{"compound": "CrS6F2", "space_group": "No. 12", "method": "r2SCAN+rVV10", "density [g/cm³]": 2.81}
{"compound": "BaRuVO6", "space_group": "No. 149", "method": "r2SCAN meta-GGA", "density [g/cm³]": 4.94}
{"compound": "PbMoP2O8", "space_group": "No. 15", "method": "r2SCAN+U", "density [g/cm³]": 5.03}
{"compound": "IrIn6", "space_group": "No. 123", "method": "r2SCAN meta-GGA", "remark": "elastically unstable", "density [g/cm³]": 8.68}
{"compound": "Au6AlGe", "space_group": "I4/mmm", "method": "r2SCAN meta-GGA", "density [g/cm³]": 15.2}
{"compound": "Ag2SbTe", "space_group": "No. 38", "method": "r2SCAN meta-GGA", "density [g/cm³]": 8.05}
{"compound": "tetragonal ruthenium sesquisilicide", "space_group": "No. 116", "method": "r2SCAN meta-GGA", "density [g/cm³]": 6.92, "measured": "density 6.96 g/cm³ (tetragonal, 300 K)"}
{"compound": "Tl2NiNp3O12", "space_group": "No. 12", "method": "r2SCAN meta-GGA", "density [g/cm³]": 7.36}